Relaxed structures from a DFT study of the reaction Al(CH3)2Cl* → Al(CH3)Cl* + CH3* on Al-terminated RuAl(100) precovered with 1.9 tmm per nm²

They can include metastable forms and reference structures, such as a clean host or a free molecule. Learned potentials proposed many of the starting structures, and made any amorphous part.

A slab (Al48C8H12Ru36), relaxed in rev-vdW-DF2 with the first 48 atoms held:
104
Lattice="10.7907 0 0 -4.1503 9.9606 0 0 0 27.5" pbc="T T F"
Al 0 0 6
Al 4.15 0.83 6
Al 8.3 1.66 6
Al 1.66 2.49 6
Al 5.81 3.32 6
Al -0.83 4.15 6
Al 3.32 4.98 6
Al 7.471 5.81 6
Al 0.83 6.64 6
Al 4.98 7.471 6
Al -1.66 8.3 6
Al 2.49 9.131 6
Ru 2.075 0.415 7.496
Ru 6.225 1.245 7.496
Ru -0.415 2.075 7.496
Ru 3.735 2.905 7.496
Ru 7.886 3.735 7.496
Ru 1.245 4.565 7.496
Ru 5.395 5.395 7.496
Ru -1.245 6.225 7.496
Ru 2.905 7.056 7.496
Ru 7.055 7.886 7.496
Ru 0.415 8.716 7.496
Ru 4.565 9.546 7.496
Al 0 0 8.993
Al 4.15 0.83 8.993
Al 8.3 1.66 8.993
Al 1.66 2.49 8.993
Al 5.81 3.32 8.993
Al -0.83 4.15 8.993
Al 3.32 4.98 8.993
Al 7.471 5.81 8.993
Al 0.83 6.64 8.993
Al 4.98 7.471 8.993
Al -1.66 8.3 8.993
Al 2.49 9.131 8.993
Ru 2.075 0.415 10.489
Ru 6.225 1.245 10.489
Ru -0.415 2.075 10.489
Ru 3.735 2.905 10.489
Ru 7.886 3.735 10.489
Ru 1.245 4.565 10.489
Ru 5.395 5.395 10.489
Ru -1.245 6.225 10.489
Ru 2.905 7.056 10.489
Ru 7.055 7.886 10.489
Ru 0.415 8.716 10.489
Ru 4.565 9.546 10.489
Al 10.766 0.005 11.975
Al 4.148 0.837 11.959
Al 8.323 1.665 11.956
Al 1.682 2.523 11.998
Al 5.795 3.322 11.976
Al -0.805 4.171 12.01
Al 3.297 4.969 11.995
Al 7.473 5.85 11.994
Al 0.816 6.596 11.999
Al 4.994 7.453 11.971
Al -1.654 8.272 11.99
Al 2.48 9.125 11.956
Ru 2.044 0.414 13.442
Ru 7.883 3.776 13.442
Ru 6.229 1.262 13.483
Ru -0.361 2.089 13.548
Ru 5.419 5.363 13.541
Ru 2.893 7.045 13.51
Ru 7.087 7.93 13.539
Ru 0.402 8.694 13.505
Ru 4.553 9.531 13.485
Ru 3.764 2.915 13.561
Ru -1.274 6.229 13.614
Ru 1.204 4.495 13.661
Al 4.149 0.82 14.71
Al 8.32 1.676 14.678
Al 4.996 7.46 14.742
Al 3.328 4.975 14.807
Al 0.811 6.625 14.813
Al 2.479 9.148 14.764
Al 10.726 0.001 14.938
Al 1.728 2.374 15.043
Al 5.92 3.309 15
Al -0.962 4.103 15.047
Al 7.442 5.893 14.965
Al -1.664 8.419 15.012
C 6.602 3.372 17.043
C -1.714 9.184 17.041
C 1.864 1.702 17.082
C 9.099 3.89 17.072
C 7.424 5.702 17.09
C -4.065 9.946 17.064
C 1.474 0.307 17.155
C 7.709 4.306 17.157
H 6.849 2.339 17.324
H -0.683 9.469 17.299
H 10.173 0.746 17.423
H 2.895 1.906 17.401
H 9.271 2.844 17.362
H 6.421 6.012 17.407
H -2.573 6.369 17.441
H 6.446 8.928 17.358
H 1.154 2.374 17.588
H 5.702 3.716 17.575
H -1.016 4.561 17.624
H -2.016 8.3 17.621
